Simulation summary

aqueous Si-O scission with OH⁻ as the etching species (Si(OH)3-OSiH3 cluster for SiO2), 2 further explicit waters, etchant at 1 mol/L, associative path by DLPNO-CCSD(T)/CBS//B3LYP-D4 plus ωB97M-V/SMD solvation (remark: this method missed its lab check; the change with temperature is unreliable) → log10 of the Eyring rate constant per bond (s⁻¹) at 80 °C and 1 M etchant 4.9
combined attack of HF and H3O⁺ on a B(OH)2-NHSiH3 cluster representing SiBN with B–N bond rupture in aqueous medium, 3 further explicit waters, etchant at 1 mol/L, its parts already together, associative path by PBE0-D3(BJ)/SMD//B3LYP-D4 (remark: this method missed its lab check; the change with temperature is unreliable) → base-10 logarithm of the per-bond Eyring rate in s⁻¹ at 80 °C and a pre-associated etchant concentration of 1 mol L⁻¹ 5.3